DFT results

SnGeSi₄ (No. 156), point defect V_{Si}[0] (site 7 of 8), relative to the pure elements, supercell of 36 atoms
functional: PET-OMat-S (machine-learned potential)
E_form: 1.06 eV

La₆P₃As₂Bi (No. 12), point defect Xeᵢ[0], relative to the pure elements, supercell of 36 atoms
functional: HSE06
remark: doubtful: it includes the strain energy of another functional's geometry
E_form: 5.41 eV

AgPd₂RhSc₄ (No. 166)
functional: r2SCAN+D3(BJ)
calculated VBM–CBM gap: 0.00 eV

NiCo₂Fe₅ (No. 6), point defect V_{Co}[0] (8-fold site), relative to the pure elements, supercell of 32 atoms
functional: r2SCAN
E_form: 2.29 eV

CoRu₃ (No. 194), (0001) surface, film thickness 4.2 Å
functional: r2SCAN
net magnetic moment μ: 0.88 μB/atom

MnTi₉Ge₇ (No. 143), closely spaced dopants
functional: PET-OMat-S (machine-learned potential)
E_int of the pair (< 0 for attraction): 0.096 eV

Au₄Ca₅Ge (No. 123), (110) surface, film thickness 5.0 Å
functional: PET-OMat-S (machine-learned potential)
surface energy: 0.50 J m⁻²

YPb2SbO6 (C2/m)
functional: HSE06
calculated widest band gap in the vicinity of the Fermi level: 3.359 eV
calculated HOMO-LUMO gap: 3.359 eV